Calculated properties

Compound & Case & Theory & Remark & Result \\
\hline
bare (001) surface of monoclinic HfO$_2$ & surface O atom (bonded to Hf, and to C of the adsorbate; 0.4 Å above the adsorbate-free surface's top heavy atom) beside reacted acetic acid (split into C2H3O (on Hf and O) and OH (on Hf)), θ = 0.95 nm⁻² & HSE06 ΔSCF on r2SCAN+rVV10 geometries & its lab check passed, but had no case like this; the surface is metastable, as it has a lower form; other products may be lower & core-level O 1s binding energy (from the vacuum level of the adsorbate-free surface, calibrated to one measured line) 538.23 eV; core-level O 1s binding-energy shift (relative to the substrate's own line) 2.19 eV \\
a Ga dangling bond (backed by three N) with added F near the interface of Al2O3 on Al0.25Ga0.75N(0001) & 0.8 Å into the Al0.25Ga0.75N from interface 1, the Ga face, (0001), of Al0.25Ga0.75N against Al2O3 & HSE06 & one site in one model; the site was built around H, so may be tight; a lower structure may be missing; the passivant also bonds to other atoms; not checked against measurements & passivation reaction energy (negative if exothermic) exchanging atoms with F2 molecules (Fermi level at mid-gap of Al0.25Ga0.75N) -3.54 eV; passivation reaction energy (negative if exothermic) from HF, releasing 1/2 H2 (Fermi level at mid-gap of Al0.25Ga0.75N) -0.64 eV \\
interstitial H in amorphous In-Ga-Zn oxide (In:Ga:Zn = 2:3:1) & 174-atom sample no. 8 & HISS + transition-state theory with r2SCAN prefactors & a learned potential made the glass; the activation energy is too high, to judge by measurements & log10 of the defect's diffusivity in cm²/s (charge +1, at 100 °C) -20.9; log10 of the defect's diffusivity in cm²/s (charge +1, at 200 °C) -16.7; log10 of the defect's diffusivity in cm²/s (charge +1, at 300 °C) -14.0; log10 of the defect's diffusivity in cm²/s (charge +1, at 400 °C) -12.1 \\
free pair of neutral manganese and gallium atoms & head-on impact, CM-frame energies, lowest electronic state obtained & scalar-relativistic r2SCAN & not checked against measurements & distance of closest approach (at 1 eV) 1.847 Å; distance of closest approach (at 3 eV) 1.704 Å; distance of closest approach (at 10 eV) 1.485 Å; distance of closest approach (at 30 eV) 1.254 Å; distance of closest approach (at 100 eV) 0.987 Å; distance of closest approach (at 300 eV) 0.753 Å \\
gaseous AsF5⁻ & doublet, anion of: arsenic pentafluoride & ωB97X-D3(BJ) & - & shortest As-F distance (center to ligand) 1.729 Å; longest As-F distance (center to ligand) 1.808 Å; smallest F-As-F angle 90 degrees; largest F-As-F angle 179 degrees \\
gas-phase dissociation SiF4(PMe3)⁺ (in loosely held pieces) → SiF3(PMe3) + F⁺ & - & ωB97M-V//ωB97X-D3(BJ) & not checked against measurements & dissociation energy at 0 K 16.17 eV \\
the reaction SiIOC(CH3)(CHC(CH3)(O))* → SiOC(CH3)(CHC(CH3)(O))* + I* on Si-terminated NiSi2(111) & - & rev-vdW-DF2 & close to its periodic image, so may depend on the cell's size & Si-I distance in the transition state (breaking bond) 3.07 Å; magnitude of the transition state's imaginary frequency (rigid slab) 42 cm-1; net Bader charge on the adsorbate in the transition state -1.38 e; zero-point correction to the forward barrier -0.01 eV \\
Zn_i in Si-rich a-SiN:H with 13 at.% H & charge state q = +2, electron chemical potential at midgap, average over the cells' most stable sites & r2SCAN & not checked against measurements; the glass is a bond-switching model; the glass settled further in some cells & solution energy (against bulk Zn) 2.79 eV; solution energy (against a free Zn atom) 1.31 eV \\